Simulation summary

Crystal	System	Method	Remark	top of the occupied states relative to that of the polar Pca2_1 phase, anion-aligned [eV]	Lowest unoccupied level relative to that of the polar Pca21 phase, aligned at the anions [eV]
Y-Nb co-doped Pbcn HfO₂ (3.12 cat.% Y, 3.12 cat.% Nb)	fully relaxed, single Hf₃₀YNbO₆₄ SQS	HSE06 on r2SCAN+rVV10 geometries	not checked against measurements	-0.38	0.21
antipolar orthorhombic (Pbca) Hf0.5Zr0.5O2 with Ce on 25% of the cation sites	stress-free, one quasi-random Hf12Zr12Ce8O64 cell	HSE06 on r2SCAN+rVV10 geometries	not checked against measurements	-0.10	0.00
P21/c ZrO₂ with 6.25% of the cations replaced by Zn, charge-balanced by O vacancies at 3.12% site concentration	fully relaxed, single Zr₃₀Zn₂O₆₂ SQS	HSE06 on r2SCAN+rVV10 geometries	not checked against measurements	-0.05	-0.17
Be-doped antipolar orthorhombic Pbca HfO₂ with 3.12% Be on the cation sites and 1.56% charge-compensating O vacancies on the O sites	fully relaxed, single Hf₃₁BeO₆₃ SQS	HSE06 on r2SCAN+rVV10 geometries	not checked against measurements	-0.04	-0.14
orthorhombic Hf₀.₅Zr₀.₅O₂ (Pbcn, nonpolar) doped with 6.25 cation% Nb and 3.12 anion% N	fully relaxed, single Hf₁₅Zr₁₅Nb₂O₆₂N₂ SQS	HSE06 on r2SCAN+rVV10 geometries	not checked against measurements	-0.10	0.19
tetragonal (P42/nmc) Hf₀.₅Zr₀.₅O₂:Sr with Sr at a cation-site fraction of 9.38% and compensating V_O at an O-site fraction of 4.69%	fully relaxed, single Zr₁₅Hf₁₄Sr₃O₆₁ SQS	HSE06 on r2SCAN+rVV10 geometries	not checked against measurements; the tetragonal cell is distorted, and is tetragonal only on average; nearer to cubic than to tetragonal	0.01	0.28
non-polar orthorhombic (Pbcn) HfO2 with Zr on 75% of the cation sites, with the dopants filling adjacent cation planes in turn, normal to the polar phase's a axis	relaxed lattice, Zr₂₄Hf₈O₆₄ simulation cell	HSE06 on r2SCAN+rVV10 geometries	not checked against measurements	-0.41	0.22
tetragonal (P42/nmc) ZrO2 with Y on 12.5% of the cation sites and Nb on 12.5% of the cation sites	stress-free, one quasi-random Zr24Y4Nb4O64 cell	HSE06 on r2SCAN+rVV10 geometries	not checked against measurements	-0.13	0.13
antipolar orthorhombic (Pbca) ZrO2 with Be on 9.38% of the cation sites and compensating vacancies on 4.69% of the O sites	stress-free, one quasi-random Zr29Be3O61 cell	HSE06 on r2SCAN+rVV10 geometries	not checked against measurements; a more distorted form of the stress-free polar phase is lower	-0.10	-0.12
(Ga, Nb):Hf₀.₅Zr₀.₅O₂, antipolar orthorhombic Pbca, Ga/(all cations) = 12.5%, Nb/(all cations) = 12.5%	fully relaxed, single Hf₁₂Zr₁₂Ga₄Nb₄O₆₄ SQS	HSE06 on r2SCAN+rVV10 geometries	not checked against measurements	-0.11	-0.12
tetragonal HfO₂:Gd,Ta (P42/nmc, 3.12% Gd and 3.12% Ta relative to all cations)	fully relaxed, single Hf₃₀GdTaO₆₄ SQS	HSE06 on r2SCAN+rVV10 geometries	not checked against measurements; 4f levels left out	-0.14	0.15
tetragonal (P42/nmc) ZrO₂:Zn with Zn at a cation-site fraction of 9.38% and compensating V_O at an O-site fraction of 4.69%	fully relaxed, single Zr₂₉Zn₃O₆₁ SQS	HSE06 on r2SCAN+rVV10 geometries	not checked against measurements; the tetragonal cell is distorted, and is tetragonal only on average	0.07	0.16
P21/c HfO₂ with 6.25% of the cations replaced by La and 6.25% by Nb	fully relaxed, single Hf₂₈La₂Nb₂O₆₄ SQS	HSE06 on r2SCAN+rVV10 geometries	not checked against measurements	0.02	-0.05
Ce-doped antipolar orthorhombic Pbca HfO₂ with 25% of the cation sites occupied by Ce	fully relaxed, single Hf₂₄Ce₈O₆₄ SQS	HSE06 on r2SCAN+rVV10 geometries	not checked against measurements	-0.10	0.00
tetragonal P42/nmc phase of Hf₀.₅Zr₀.₅O₂ with La (12.5% of cation sites) and Ti (6.25% of cation sites), charge-balanced by vacancies on 3.12% of the O sublattice	fully relaxed, single Hf₁₃Zr₁₃La₄Ti₂O₆₂ SQS	HSE06 on r2SCAN+rVV10 geometries	not checked against measurements; the tetragonal cell is distorted, and is tetragonal only on average	-0.03	0.41
antipolar orthorhombic (Pbca) HfO2 with uncompensated vacancies on 4.69% of the O sites	stress-free, Hf32O61 cell	HSE06 on r2SCAN+rVV10 geometries	not checked against measurements	-0.02	0.09